Simulation summary

CuTbGe (P6₃mc) | GGA-PBEsol | density of states N(E) averaged over approximately EF ± 0.2 eV: 2.484 states/eV per atom | spin polarisation near the Fermi level: -92.02 % | largest single-site spin moment (m_max): 5.885 μ_B
MgRb₂CsBr₅(100) (Immm), 5.2 Å film | DFT-LDA | valence band maximum below the vacuum level: 5.4 eV